| Formula | Theory | Remark | Result |
|---|---|---|---|
| single Ni adatom on uncoated NiAl(110) | r²SCAN+rVV10 | - | nearest Ni neighbor distance at the minimum-energy binding site 2.27 Å; Δz from the clean surface's topmost atom, at the most stable binding site 1.38 Å; Bader charge q in the most favorable site -0.71 e; absolute Hirshfeld spin moment of the adatom at its most stable site 0.48 Bohr magnetons |
| single Ni adatom at a B-type step on Ni(111) | RPBE | - | first-neighbor distance to Ni at the foot of the step 2.35 Å; Bader net atomic charge at the bottom of the step 0.02 e; magnitude of the Hirshfeld spin moment at the step's foot 0.82 Bohr magnetons |
| single Mo adatom on the W(110) surface whose outermost layer is one-quarter Ni | r²SCAN+rVV10 | the added element's arrangement is assumed | nearest Ni neighbor distance at the minimum-energy binding site 2.34 Å; Δz from the clean surface's topmost atom, at the most stable binding site 1.53 Å; Bader charge q in the most favorable site 0.00 e; absolute Hirshfeld spin moment of the adatom at its most stable site 0.00 Bohr magnetons |
| single Cu adatom on a pseudomorphic Ni overlayer two atomic layers thick on Cu(111) | PBEsol | the added element's arrangement is assumed | d_min(adatom–Ni) at the saddle point of the lowest-energy hopping path 2.27 Å; hTS of the easiest hop (zero at the clean surface's outermost atom) 1.76 Å; Bader charge at the saddle point for the most favorable hop 0.07 e; adatom spin moment magnitude (Hirshfeld) at the lowest-barrier hopping saddle point 0.02 Bohr magnetons |
| single Cu adatom on the Ta(110) surface whose outermost layer is one-quarter Ni | PBEsol | the added element's arrangement is assumed | nearest Ni neighbor distance at the minimum-energy binding site 2.36 Å; Δz from the clean surface's topmost atom, at the most stable binding site 1.54 Å; Bader charge q in the most favorable site -0.37 e; absolute Hirshfeld spin moment of the adatom at its most stable site 0.00 Bohr magnetons |